DFT results

1. cubic In₂O₃, complex formed by zinc at the indium position and germanium at the indium position, in its lowest form at each charge: DD-r2SCAN (remark: not checked against measurements) relaxation volume of the defect with charge 0 -14.2 Å³, lowest (most negative or least positive) strain derivative of the formation energy among defect orientations, (001) biaxial tension, q = 0 143 meV/%, (dE_f/dε_∥)_max over orientations, (001) biaxial strain, tension positive, q = 0 174 meV/%, rate of change of the formation energy with uniaxial-stress tensile strain along [110], q = 0, lowest value over orientations 31 meV/%, strain sensitivity of the defect formation energy under [110] uniaxial tensile stress, signed maximum over orientations (q = 0) 89 meV/%
2. anatase TiO₂, silver interstitial defect, in the lowest form on its migration path: DFT-r2SCAN (remark: not checked against measurements) relaxation volume ΔV_rel of the +2 charge state, Fermi energy at the valence band edge 11.2 Å³, charge-state +2 relaxation volume, Fermi level pinned to the conduction band edge 10.1 Å³
3. ferroelectric orthorhombic HfO₂, complex formed by yttrium at the hafnium position and strontium at the hafnium position, in its lowest form at each charge: DD-r2SCAN (remark: not checked against measurements) relaxation volume ΔV_rel of the -1 charge state, Fermi energy at the valence band edge 20.2 Å³, charge-state -1 relaxation volume, Fermi level pinned to the conduction band edge 18.3 Å³, change in formation energy per unit tensile biaxial strain in the (001) plane for charge state -1 with the Fermi level at the valence band maximum -345 meV/%, strain derivative of the defect formation energy under uniaxial tension along [100], charge state -1, Fermi level at the VBM -113 meV/%
4. monoclinic ZrO2 [P21/c], C on O's site next to Nb on Zr's site, in its lowest form at each charge: DFT-r2SCAN (remark: not checked against measurements) relaxation volume ΔV_rel of the +3 charge state, Fermi energy at the valence band edge 0.1 Å³, charge-state +3 relaxation volume, Fermi level pinned to the conduction band edge 0.4 Å³, change in formation energy per unit tensile biaxial strain in the (001) plane for charge state +3 with the Fermi level at the valence band maximum 24 meV/%, strain derivative of the defect formation energy under uniaxial tension along [100], charge state +3, Fermi level at the VBM 36 meV/%
5. alpha-Al₂O₃, complex formed by zinc at the aluminum position and hafnium at the aluminum position, in its lowest form at each charge: DFT-HSE06 (remark: not checked against measurements) relaxation volume of the defect with charge 0 15.7 Å³, strain derivative of the formation energy in charge state 0 under tensile biaxial strain in the (001) plane -444 meV/%, dE_f/dε (uniaxial stress ∥ [100], tensile ε > 0, q = 0) -156 meV/%
6. wurtzite GaN, complex formed by the gallium self-interstitial and cadmium at the gallium position, in its lowest form at each charge: DD-r2SCAN (remark: not checked against measurements) relaxation volume of the defect with charge 0 25.2 Å³, strain derivative of the formation energy in charge state 0 under tensile biaxial strain in the (001) plane -272 meV/%, rate of change of the formation energy with uniaxial-stress tensile strain along [100], q = 0, lowest value over orientations -127 meV/%, strain sensitivity of the defect formation energy under [100] uniaxial tensile stress, signed maximum over orientations (q = 0) -74 meV/%
7. rhombohedral LaAlO₃, manganese at the aluminum position, in its lowest form at each charge: DFT-r2SCAN (remark: rough, as the host's stress is far from linear; not checked against measurements) relaxation volume ΔV_rel of the +1 charge state, Fermi energy at the valence band edge 1.1 Å³, charge-state +1 relaxation volume, Fermi level pinned to the conduction band edge 0.1 Å³
8. wurtzite BeO [P63mc], Li on Be's site next to Li on Be's site, in its lowest form at each charge: DFT-r2SCAN (remark: not checked against measurements) relaxation volume of the defect with charge 0 11.3 Å³, strain derivative of the formation energy in charge state 0 under tensile biaxial strain in the (001) plane -205 meV/%, rate of change of the formation energy with uniaxial-stress tensile strain along [100], q = 0, lowest value over orientations -151 meV/%, strain sensitivity of the defect formation energy under [100] uniaxial tensile stress, signed maximum over orientations (q = 0) 37 meV/%
9. B1 TaC, sulfur at the tantalum position: DFT-r2SCAN (remark: not checked against measurements) defect relaxation volume 0.4 Å³, slope of the defect formation energy versus biaxial strain in the (001) plane (tensile positive) -14 meV/%, strain coefficient of the formation energy for uniaxial stress along [100], tension positive -6 meV/%
10. wurtzite ZnO [P6₃mc, #186], complex formed by silicon at the zinc position and silver at the zinc position, in its lowest form at each charge: DD-r2SCAN (remark: not checked against measurements) relaxation volume ΔV_rel of the +2 charge state, Fermi energy at the valence band edge 6.4 Å³, charge-state +2 relaxation volume, Fermi level pinned to the conduction band edge 11.4 Å³, change in formation energy per unit tensile biaxial strain in the (001) plane for charge state +2 with the Fermi level at the valence band maximum -166 meV/%, rate of change of the formation energy with uniaxial-stress tensile strain along [100], q = +2, Fermi energy at the valence band edge, lowest value over orientations -67 meV/%, maximum strain derivative of the defect formation energy over orientations, uniaxial tension along [100], charge state +2, Fermi level at the VBM -22 meV/%
11. cubic Y₂O₃ [Ia-3, #206], scandium at the yttrium position, in its lowest form at each charge: DFT-HSE06 (remark: not checked against measurements) relaxation volume ΔV_rel of the -1 charge state, Fermi energy at the valence band edge -4.4 Å³, charge-state -1 relaxation volume, Fermi level pinned to the conduction band edge -9.0 Å³
12. β-Si3N4 [P63/m], C on Si's site next to a vacancy of Si, in its lowest form at each charge: DFT-r2SCAN (remark: the spin is unsure; not checked against measurements) relaxation volume of the defect with charge 0 -1.9 Å³
13. Au [Fm-3m, #225], complex formed by a single vacancy and a niobium substitutional, in the lowest form on its migration path: RPBE (remark: the same calculation in PBEsol missed its lab check) defect relaxation volume -7.5 Å³
14. zircon-type HfSiO₄, complex formed by a silicon antisite on the hafnium site and boron at the silicon position, in its lowest form at each charge: DFT-r2SCAN (remark: the pair may not be bound; not checked against measurements) relaxation volume ΔV_rel of the -3 charge state, Fermi energy at the valence band edge 6.1 Å³, charge-state -3 relaxation volume, Fermi level pinned to the conduction band edge -5.9 Å³, change in formation energy per unit tensile biaxial strain in the (001) plane for charge state -3 with the Fermi level at the valence band maximum -128 meV/%, rate of change of the formation energy with uniaxial-stress tensile strain along [100], q = -3, Fermi energy at the valence band edge, lowest value over orientations -61 meV/%, maximum strain derivative of the defect formation energy over orientations, uniaxial tension along [100], charge state -3, Fermi level at the VBM -60 meV/%
15. zinc-blende SiGe, gold at the silicon position, an ordered alloy, in its lowest form at each charge: DFT-r2SCAN (remark: the spin is unsure; not checked against measurements) relaxation volume ΔV_rel of the -1 charge state, Fermi energy at the valence band edge 5.1 Å³, charge-state -1 relaxation volume, Fermi level pinned to the conduction band edge 8.0 Å³, minimum dE_f/dε over defect orientations for biaxial tensile strain in the (001) plane, q = -1, E_F at the VBM -182 meV/%, maximum dE_f/dε over defect orientations for biaxial tensile strain in the (001) plane, q = -1, E_F at the VBM 38 meV/%, rate of change of the formation energy with uniaxial-stress tensile strain along [110], q = -1, Fermi energy at the valence band edge, lowest value over orientations -88 meV/%, maximum strain derivative of the defect formation energy over orientations, uniaxial tension along [110], charge state -1, Fermi level at the VBM 18 meV/%
16. zinc-blende AlAs, sulfur at the arsenic position, in its lowest form at each charge: DFT-r2SCAN (remark: not checked against measurements) relaxation volume ΔV_rel of the +1 charge state, Fermi energy at the valence band edge -5.5 Å³, charge-state +1 relaxation volume, Fermi level pinned to the conduction band edge -8.7 Å³, change in formation energy per unit tensile biaxial strain in the (001) plane for charge state +1 with the Fermi level at the valence band maximum 27 meV/%, strain derivative of the defect formation energy under uniaxial tension along [110], charge state +1, Fermi level at the VBM 13 meV/%
17. 4H-SiC [P6₃mc, #186], complex formed by vanadium at the silicon position and gallium at the silicon position, in its lowest form at each charge: DD-r2SCAN (remark: not checked against measurements) relaxation volume ΔV_rel of the -1 charge state, Fermi energy at the valence band edge 8.3 Å³, charge-state -1 relaxation volume, Fermi level pinned to the conduction band edge 7.8 Å³, change in formation energy per unit tensile biaxial strain in the (001) plane for charge state -1 with the Fermi level at the valence band maximum -227 meV/%, rate of change of the formation energy with uniaxial-stress tensile strain along [100], q = -1, Fermi energy at the valence band edge, lowest value over orientations -96 meV/%, maximum strain derivative of the defect formation energy over orientations, uniaxial tension along [100], charge state -1, Fermi level at the VBM -81 meV/%
18. ZB InP, complex formed by a phosphorus vacancy defect and nitrogen at the phosphorus position, in its lowest form at each charge: DD-r2SCAN relaxation volume ΔV_rel of the +1 charge state, Fermi energy at the valence band edge -32.2 Å³, charge-state +1 relaxation volume, Fermi level pinned to the conduction band edge -18.2 Å³, minimum dE_f/dε over defect orientations for biaxial tensile strain in the (001) plane, q = +1, E_F at the VBM 77 meV/%, maximum dE_f/dε over defect orientations for biaxial tensile strain in the (001) plane, q = +1, E_F at the VBM 181 meV/%, rate of change of the formation energy with uniaxial-stress tensile strain along [110], q = +1, Fermi energy at the valence band edge, lowest value over orientations 15 meV/%, maximum strain derivative of the defect formation energy over orientations, uniaxial tension along [110], charge state +1, Fermi level at the VBM 131 meV/%
19. sinoite (Si₂N₂O), complex formed by phosphorus at the silicon position and fluorine at the oxygen position, in its lowest form at each charge: DFT-HSE06 (remark: not checked against measurements) relaxation volume of the defect with charge 0 8.1 Å³, strain derivative of the formation energy in charge state 0 under tensile biaxial strain in the (001) plane -162 meV/%, dE_f/dε (uniaxial stress ∥ [100], tensile ε > 0, q = 0) -42 meV/%
20. monoclinic Ga₂O₃, complex formed by zirconium at the gallium position and carbon at the oxygen position, in its lowest form at each charge: DFT-r2SCAN (remark: the pair may not be bound; not checked against measurements) relaxation volume ΔV_rel of the +1 charge state, Fermi energy at the valence band edge 11.6 Å³, charge-state +1 relaxation volume, Fermi level pinned to the conduction band edge 18.8 Å³, change in formation energy per unit tensile biaxial strain in the (001) plane for charge state +1 with the Fermi level at the valence band maximum -369 meV/%, strain derivative of the defect formation energy under uniaxial tension along [100], charge state +1, Fermi level at the VBM -127 meV/%
21. wurtzite AlN [P63mc], Hf on Al's site next to Zn on Al's site, in its lowest form at each charge: DFT-HSE06 (remark: not checked against measurements) relaxation volume ΔV_rel of the +1 charge state, Fermi energy at the valence band edge 11.9 Å³, charge-state +1 relaxation volume, Fermi level pinned to the conduction band edge 18.9 Å³, change in formation energy per unit tensile biaxial strain in the (001) plane for charge state +1 with the Fermi level at the valence band maximum -238 meV/%, rate of change of the formation energy with uniaxial-stress tensile strain along [100], q = +1, Fermi energy at the valence band edge, lowest value over orientations -85 meV/%, maximum strain derivative of the defect formation energy over orientations, uniaxial tension along [100], charge state +1, Fermi level at the VBM -84 meV/%
22. C [Fd-3m, #227], complex formed by a silicon substitutional and a magnesium substitutional, in its lowest form at each charge: DFT-r2SCAN relaxation volume ΔV_rel of the -1 charge state, Fermi energy at the valence band edge 17.0 Å³, charge-state -1 relaxation volume, Fermi level pinned to the conduction band edge 16.2 Å³, minimum dE_f/dε over defect orientations for biaxial tensile strain in the (001) plane, q = -1, E_F at the VBM -882 meV/%, maximum dE_f/dε over defect orientations for biaxial tensile strain in the (001) plane, q = -1, E_F at the VBM -793 meV/%, rate of change of the formation energy with uniaxial-stress tensile strain along [110], q = -1, Fermi energy at the valence band edge, lowest value over orientations -499 meV/%, maximum strain derivative of the defect formation energy over orientations, uniaxial tension along [110], charge state -1, Fermi level at the VBM -284 meV/%
23. CoTi [Pm-3m], interstitial C, most stable site, C next to 2 Co and 4 Ti: DFT-r2SCAN (remark: run without spin, though r2SCAN and PBEsol would make the crystal ferromagnetic; rough, from a coarse k-mesh) defect relaxation volume 10.3 Å³
24. Ta2AlC [P63/mmc], N trapped at a vacancy of Ta, N next to 3 Al and 1 Ta: DFT-r2SCAN (remark: rough, from a coarse k-mesh) defect relaxation volume 3.2 Å³